DFT results

When the (105) surface of tetragonal Sc4TaRu5 (P4/mmm, no. 123) is calculated with r²SCAN, the work function φ is 4.14 eV.
When the (121) surface of tetragonal ScAg4 (I4/m, no. 87) is calculated with r²SCAN, the work function φ is 4.21 eV.
When the (10-10) surface of hexagonal Zr2TiN (P63/mmc, no. 194) is calculated with r²SCAN, the work function φ is 3.74 eV.
When the (100) surface of EuH (Fm-3m) is calculated with r²SCAN, the work function φ is 2.98 eV.
When the (100) surface of orthorhombic W2Mo3Si3 (Ibam, no. 72) is calculated with r²SCAN, the work function φ is 4.35 eV.
We ran r²SCAN on the (10-13) surface of HfTiAl (P63/mmc) and found that its work function φ is 3.84 eV.
When the (102) surface of Y3PtGe2 (Pnma) is calculated with r²SCAN, the work function φ is 3.05 eV.
When the (331) surface of D03 Fe3Co (Fm-3m) is calculated with r²SCAN, the work function φ is 4.41 eV.